Simulation summary

An O atom (neighbours Zn at 1.86 Å (which has 4 O), In at 2.07 Å (5 O), In at 2.09 Å (5 O); 1.98 Å from the defect) at an O vacancy (charge +2; the missing O was bonded to 2 In, 1 Ga and 1 Zn; nearest metals In at 2.5 Å, Zn at 2.5 Å, In at 2.6 Å, Ga at 3.1 Å and Ga at 3.1 Å) in In-Ga-Zn oxide (amorphous, 3:2:1 metal atomic ratio) (spectral broadening 1 eV, measured ZnO peak used as the energy calibration standard) was studied in LAK with a full core hole on r2SCAN geometries (remark: not checked against measurements; a learned potential made the glass), where its O K-edge XAS peak cross-section (1st of 3 peaks) equals 1.15 Mb, its maximum cross-section σ_max of O K-edge absorption peak 2 of 3 equals 0.92 Mb and its O K-edge absorption cross section at the 3rd of 3 peaks equals 0.33 Mb.

An O atom (neighbours Ga at 1.85 Å (which has 4 O), Ga at 1.96 Å (5 O), Zn at 2.01 Å (4 O), Ga at 2.18 Å (5 O)) in amorphous gallium zinc oxide with an atomic Ga:Zn ratio of 1:1 (quenched, defect-free, sample ID 5, 1 eV broadening applied, energy calibrant: measured ZnO peak) was studied in r2SCAN with a full core hole (remark: not checked against measurements; a learned potential made the glass), where its O K-edge XAS peak cross-section (1st of 3 peaks) equals 1.05 Mb, its maximum cross-section σ_max of O K-edge absorption peak 2 of 3 equals 1.01 Mb and its O K-edge absorption cross section at the 3rd of 3 peaks equals 0.38 Mb.

An O atom (neighbours Ga at 1.91 Å (which has 5 O), Zn at 1.92 Å (5 O), Ga at 2.07 Å (5 O), Zn at 2.13 Å (5 O); 3.68 Å from the defect) at an O vacancy (charge 0; the missing O was bonded to 3 Ga; nearest metals Ga at 1.6 Å, Ga at 1.7 Å, Ga at 2.1 Å, Zn at 2.8 Å and Ga at 3.0 Å) in amorphous gallium zinc oxide with an atomic Ga:Zn ratio of 5:1 (spectral broadening 1 eV, measured ZnO peak used as the energy calibration standard) was studied in LAK with a full core hole on r2SCAN geometries (remark: not checked against measurements; a learned potential made the glass), where its O K-edge XAS peak cross-section (1st of 4 peaks) equals 0.63 Mb, its maximum cross-section σ_max of O K-edge absorption peak 2 of 4 equals 0.62 Mb, its O K-edge absorption cross section at the 3rd of 4 peaks equals 0.88 Mb and its peak absorption cross section σ_peak at the oxygen K edge (4th peak out of 4) equals 0.95 Mb.

Within r2SCAN with a full core hole, an O atom (neighbours Ga at 1.88 Å (which has 4 O), Ga at 2.00 Å (6 O), In at 2.27 Å (6 O), In at 2.43 Å (6 O)) in amorphous indium gallium oxide with an atomic In:Ga ratio of 1:1 (quenched, defect-free, sample ID 6, 1 eV broadening applied, energy calibrant: measured ZnO peak) (remark: not checked against measurements; a learned potential made the glass) is found to have an O K-edge XAS peak cross-section (1st of 2 peaks) of 1.07 Mb and a maximum cross-section σ_max of O K-edge absorption peak 2 of 2 of 0.89 Mb.

Within r2SCAN with half a core hole, the mean spectrum of 8 random O atoms in In-Ga-Zn oxide (amorphous, 3:1:1 metal atomic ratio) (quenched, defect-free, sample ID 8, 1 eV broadening applied, energy calibrant: measured ZnO peak) (remark: not checked against measurements; a learned potential made the glass) is found to have an O K-edge XAS peak cross-section (1st of 2 peaks) of 0.92 Mb and a maximum cross-section σ_max of O K-edge absorption peak 2 of 2 of 0.91 Mb.

An O atom (of a hydroxyl; neighbours Ga at 1.87 Å (which has 4 O), Ga at 2.22 Å (5 O); H at 0.969 Å; 0.97 Å from the defect) at interstitial H (charge +1; as a hydroxyl; nearest metals Ga at 2.4 Å, Ga at 2.7 Å, Ga at 3.1 Å, Ga at 3.3 Å and Ga at 3.3 Å) in am-Ga2O3 (spectral broadening 1 eV, measured ZnO peak used as the energy calibration standard) was studied in LAK with a full core hole on r2SCAN geometries (remark: not checked against measurements; a learned potential made the glass), where its O K-edge XAS peak cross-section (1st of 4 peaks) equals 1.55 Mb, its maximum cross-section σ_max of O K-edge absorption peak 2 of 4 equals 0.73 Mb, its O K-edge absorption cross section at the 3rd of 4 peaks equals 0.92 Mb and its peak absorption cross section σ_peak at the oxygen K edge (4th peak out of 4) equals 0.40 Mb.

Within r2SCAN with a full core hole, an O atom (neighbours Ga at 1.95 Å (which has 5 O), Zn at 1.96 Å (4 O), Zn at 2.00 Å (4 O), In at 2.10 Å (4 O)) in In-Ga-Zn oxide (amorphous, 2:1:2 metal atomic ratio) (quenched, defect-free, sample ID 7, 1 eV broadening applied, energy calibrant: measured ZnO peak) (remark: not checked against measurements; a learned potential made the glass) is found to have an O K-edge XAS peak cross-section (1st of 2 peaks) of 1.04 Mb and a maximum cross-section σ_max of O K-edge absorption peak 2 of 2 of 1.32 Mb.

An O atom (neighbours In at 2.08 Å (which has 4 O), In at 2.09 Å (5 O), In at 2.13 Å (3 O); 2.43 Å from the defect) at an O vacancy (charge 0; the missing O was bonded to 2 In and 1 Ga; nearest metals In at 1.5 Å, Ga at 1.7 Å, Zn at 2.5 Å, In at 2.7 Å and Ga at 3.0 Å) in low-density a-InGaZnO4 (ρ = 4.75 g/cm³) (spectral broadening 1 eV, measured ZnO peak used as the energy calibration standard) was studied in r2SCAN with a full core hole (remark: not checked against measurements; a learned potential made the glass; includes a lasting rearrangement of the glass), where its O K-edge XAS peak cross-section (1st of 3 peaks) equals 1.42 Mb, its maximum cross-section σ_max of O K-edge absorption peak 2 of 3 equals 0.59 Mb and its O K-edge absorption cross section at the 3rd of 3 peaks equals 0.44 Mb.

An O atom (neighbours In at 2.01 Å (which has 4 O), In at 2.07 Å (6 O), In at 2.14 Å (5 O)) in amorphous indium zinc oxide with an atomic In:Zn ratio of 2:1 (quenched, defect-free, sample ID 2, 1 eV broadening applied, energy calibrant: measured ZnO peak) was studied in r2SCAN with a full core hole (remark: not checked against measurements; a learned potential made the glass), where its O K-edge XAS peak cross-section (1st of 3 peaks) equals 0.85 Mb, its maximum cross-section σ_max of O K-edge absorption peak 2 of 3 equals 0.71 Mb and its O K-edge absorption cross section at the 3rd of 3 peaks equals 0.63 Mb.

Within r2SCAN with a full core hole, an O atom (neighbours Ga at 1.79 Å (which has 4 O), Ga at 1.83 Å (4 O), In at 2.08 Å (5 O)) in amorphous In-Ga oxide (In:Ga = 1:2) (defect-free, quenched sample 7, 1 eV broadening, energy scale calibrated to ZnO's measured peak) (remark: not checked against measurements; a learned potential made the glass) is found to have an O K-edge XAS peak cross-section (1st of 3 peaks) of 1.16 Mb, a maximum cross-section σ_max of O K-edge absorption peak 2 of 3 of 0.91 Mb and an O K-edge absorption cross section at the 3rd of 3 peaks of 0.43 Mb.

Within LAK with a full core hole on r2SCAN geometries, an O atom (neighbours Ga at 1.81 Å (which has 4 O), Ga at 1.84 Å (5 O), Zn at 2.06 Å (4 O)) in amorphous Ga-Zn oxide (Ga:Zn = 2:1) (defect-free, quenched sample 8, 1 eV broadening, energy scale calibrated to ZnO's measured peak) (remark: not checked against measurements; a learned potential made the glass) is found to have an O K-edge XAS peak cross-section (1st of 2 peaks) of 1.12 Mb and a maximum cross-section σ_max of O K-edge absorption peak 2 of 2 of 1.07 Mb.

An O atom (neighbours Ga at 1.97 Å (which has 5 O), Zn at 2.06 Å (5 O), In at 2.17 Å (6 O), In at 2.20 Å (5 O)) in amorphous In-Ga-Zn oxide (In:Ga:Zn = 4:2:3) (defect-free, quenched sample 6, 1 eV broadening, energy scale calibrated to ZnO's measured peak) was studied in LAK with a full core hole on r2SCAN geometries (remark: not checked against measurements; a learned potential made the glass), where its O K-edge XAS peak cross-section (1st of 3 peaks) equals 1.05 Mb, its maximum cross-section σ_max of O K-edge absorption peak 2 of 3 equals 0.72 Mb and its O K-edge absorption cross section at the 3rd of 3 peaks equals 0.75 Mb.

Within LAK with a full core hole on r2SCAN geometries, the mean spectrum of 8 random O atoms in In-Ga-Zn oxide (amorphous, 2:1:3 metal atomic ratio) (quenched, defect-free, sample ID 2, 1 eV broadening applied, energy calibrant: measured ZnO peak) (remark: not checked against measurements; a learned potential made the glass) is found to have a maximum cross section σ_max of the sole O K-edge absorption peak of 0.99 Mb.

An O atom (neighbours Zn at 1.88 Å (which has 4 O), Zn at 1.94 Å (5 O), Zn at 1.98 Å (4 O), Zn at 2.01 Å (4 O)) in amorphous indium zinc oxide with an atomic In:Zn ratio of 1:5 (quenched, defect-free, sample ID 4, 1 eV broadening applied, energy calibrant: measured ZnO peak) was studied in LAK with a full core hole on r2SCAN geometries (remark: not checked against measurements; a learned potential made the glass), where its O K-edge XAS peak cross-section (1st of 4 peaks) equals 0.79 Mb, its maximum cross-section σ_max of O K-edge absorption peak 2 of 4 equals 0.92 Mb, its O K-edge absorption cross section at the 3rd of 4 peaks equals 0.76 Mb and its peak absorption cross section σ_peak at the oxygen K edge (4th peak out of 4) equals 0.38 Mb.

Within r2SCAN with half a core hole, an O atom (neighbours Ga at 1.82 Å (which has 4 O), Ga at 1.85 Å (4 O), Zn at 2.22 Å (5 O)) in In-Ga-Zn oxide (amorphous, 1:4:1 metal atomic ratio) (quenched, defect-free, sample ID 5, 1 eV broadening applied, energy calibrant: measured ZnO peak) (remark: not checked against measurements; a learned potential made the glass) is found to have an O K-edge XAS peak cross-section (1st of 2 peaks) of 1.56 Mb and a maximum cross-section σ_max of O K-edge absorption peak 2 of 2 of 0.72 Mb.

Within r2SCAN with a full core hole, an O atom (neighbours Zn at 1.98 Å (which has 4 O), Zn at 2.04 Å (4 O), Zn at 2.06 Å (4 O), In at 2.17 Å (6 O)) in amorphous indium zinc oxide with an atomic In:Zn ratio of 1:2 (quenched, defect-free, sample ID 7, 1 eV broadening applied, energy calibrant: measured ZnO peak) (remark: not checked against measurements; a learned potential made the glass) is found to have an O K-edge XAS peak cross-section (1st of 3 peaks) of 0.94 Mb, a maximum cross-section σ_max of O K-edge absorption peak 2 of 3 of 1.04 Mb and an O K-edge absorption cross section at the 3rd of 3 peaks of 0.45 Mb.

An O atom (neighbours Ga at 1.86 Å (which has 4 O), Zn at 2.02 Å (4 O), Zn at 2.03 Å (4 O), Zn at 2.11 Å (4 O)) in In-Ga-Zn oxide (amorphous, 1:3:6 metal atomic ratio) (quenched, defect-free, sample ID 8, 1 eV broadening applied, energy calibrant: measured ZnO peak) was studied in r2SCAN with a full core hole (remark: not checked against measurements; a learned potential made the glass), where its O K-edge XAS peak cross-section (1st of 4 peaks) equals 1.47 Mb, its maximum cross-section σ_max of O K-edge absorption peak 2 of 4 equals 1.24 Mb, its O K-edge absorption cross section at the 3rd of 4 peaks equals 0.36 Mb and its peak absorption cross section σ_peak at the oxygen K edge (4th peak out of 4) equals 0.49 Mb.

An O atom (neighbours Ga at 1.88 Å (which has 5 O), Ga at 2.04 Å (5 O), In at 2.15 Å (6 O); 2.49 Å from the defect) at an O vacancy (charge 0; the missing O was bonded to 1 In and 2 Ga; nearest metals Ga at 2.0 Å, In at 2.1 Å, Ga at 2.3 Å, In at 2.4 Å and In at 3.2 Å) in amorphous indium gallium oxide with an atomic In:Ga ratio of 2:1 (spectral broadening 1 eV, measured ZnO peak used as the energy calibration standard) was studied in r2SCAN with half a core hole (remark: not checked against measurements; a learned potential made the glass), where its O K-edge XAS peak cross-section (1st of 2 peaks) equals 1.14 Mb and its maximum cross-section σ_max of O K-edge absorption peak 2 of 2 equals 1.05 Mb.

An O atom (neighbours Ga at 1.85 Å (which has 4 O), Ga at 1.92 Å (5 O), Ga at 1.98 Å (5 O)) in amorphous indium gallium oxide with an atomic In:Ga ratio of 1:5 (quenched, defect-free, sample ID 1, 1 eV broadening applied, energy calibrant: measured ZnO peak) was studied in r2SCAN with half a core hole (remark: not checked against measurements; a learned potential made the glass), where its O K-edge XAS peak cross-section (1st of 3 peaks) equals 1.12 Mb, its maximum cross-section σ_max of O K-edge absorption peak 2 of 3 equals 1.02 Mb and its O K-edge absorption cross section at the 3rd of 3 peaks equals 0.82 Mb.

Within r2SCAN with half a core hole, an O atom (neighbours In at 2.10 Å (which has 5 O), In at 2.14 Å (5 O), In at 2.19 Å (5 O); 3.18 Å from the defect) at an O vacancy (charge +2; the missing O was bonded to 3 In; nearest metals In at 2.3 Å, In at 2.5 Å, In at 3.2 Å, In at 3.6 Å and In at 3.7 Å) in amorphous indium zinc oxide with an atomic In:Zn ratio of 5:1 (spectral broadening 1 eV, measured ZnO peak used as the energy calibration standard) (remark: not checked against measurements; a learned potential made the glass; includes a lasting rearrangement of the glass) is found to have an O K-edge XAS peak cross-section (1st of 5 peaks) of 0.73 Mb, a maximum cross-section σ_max of O K-edge absorption peak 2 of 5 of 0.89 Mb, an O K-edge absorption cross section at the 3rd of 5 peaks of 0.84 Mb, a peak absorption cross section σ_peak at the oxygen K edge (4th peak out of 5) of 0.78 Mb and a peak absorption cross section σ_peak at the oxygen K edge (5th peak out of 5) of 0.43 Mb.

Within r2SCAN with a full core hole, an O atom (neighbours Zn at 1.93 Å (which has 4 O), Zn at 1.96 Å (4 O), Zn at 1.99 Å (5 O), Zn at 2.10 Å (5 O)) in amorphous Ga-Zn oxide (Ga:Zn = 1:5) (defect-free, quenched sample 3, 1 eV broadening, energy scale calibrated to ZnO's measured peak) (remark: not checked against measurements; a learned potential made the glass) is found to have an O K-edge XAS peak cross-section (1st of 3 peaks) of 1.01 Mb, a maximum cross-section σ_max of O K-edge absorption peak 2 of 3 of 0.90 Mb and an O K-edge absorption cross section at the 3rd of 3 peaks of 0.46 Mb.

An O atom (neighbours In at 2.11 Å (which has 5 O), In at 2.14 Å (5 O), In at 2.33 Å (6 O), In at 2.39 Å (6 O); 2.53 Å from the defect) at an O vacancy (charge +2; the missing O was bonded to 3 In; nearest metals In at 2.3 Å, In at 2.3 Å, In at 2.6 Å, In at 3.0 Å and In at 3.5 Å) in am-In2O3 (spectral broadening 1 eV, measured ZnO peak used as the energy calibration standard) was studied in r2SCAN with a full core hole (remark: not checked against measurements; a learned potential made the glass; includes a lasting rearrangement of the glass), where its O K-edge XAS peak cross-section (1st of 3 peaks) equals 0.88 Mb, its maximum cross-section σ_max of O K-edge absorption peak 2 of 3 equals 0.75 Mb and its O K-edge absorption cross section at the 3rd of 3 peaks equals 0.52 Mb.

An O atom (neighbours Ga at 1.83 Å (which has 4 O), Ga at 1.95 Å (5 O), In at 2.16 Å (6 O)) in In-Ga-Zn oxide (amorphous, 2:1:1 metal atomic ratio) (quenched, defect-free, sample ID 8, 1 eV broadening applied, energy calibrant: measured ZnO peak) was studied in r2SCAN with a full core hole (remark: not checked against measurements; a learned potential made the glass), where its O K-edge XAS peak cross-section (1st of 4 peaks) equals 0.84 Mb, its maximum cross-section σ_max of O K-edge absorption peak 2 of 4 equals 0.67 Mb, its O K-edge absorption cross section at the 3rd of 4 peaks equals 0.95 Mb and its peak absorption cross section σ_peak at the oxygen K edge (4th peak out of 4) equals 0.35 Mb.

Within r2SCAN with half a core hole, an O atom (neighbours Zn at 1.97 Å (which has 4 O), Zn at 2.03 Å (4 O), In at 2.08 Å (5 O), In at 2.15 Å (5 O)) in In-Ga-Zn oxide (amorphous, 1:1:2 metal atomic ratio) (quenched, defect-free, sample ID 8, 1 eV broadening applied, energy calibrant: measured ZnO peak) (remark: not checked against measurements; a learned potential made the glass) is found to have an O K-edge XAS peak cross-section (1st of 3 peaks) of 0.88 Mb, a maximum cross-section σ_max of O K-edge absorption peak 2 of 3 of 1.16 Mb and an O K-edge absorption cross section at the 3rd of 3 peaks of 0.57 Mb.

Within r2SCAN with half a core hole, an O atom (neighbours Ga at 1.88 Å (which has 4 O), In at 2.10 Å (6 O), In at 2.25 Å (5 O), Zn at 2.44 Å (5 O); 3.33 Å from the defect) at an O vacancy (charge +2; the missing O was bonded to 3 In and 1 Ga; nearest metals Ga at 2.0 Å, In at 2.3 Å, In at 2.4 Å, In at 2.9 Å and In at 3.5 Å) in In-Ga-Zn oxide (amorphous, 10:1:1 metal atomic ratio) (spectral broadening 1 eV, measured ZnO peak used as the energy calibration standard) (remark: not checked against measurements; a learned potential made the glass; includes a lasting rearrangement of the glass) is found to have an O K-edge XAS peak cross-section (1st of 2 peaks) of 0.94 Mb and a maximum cross-section σ_max of O K-edge absorption peak 2 of 2 of 1.21 Mb.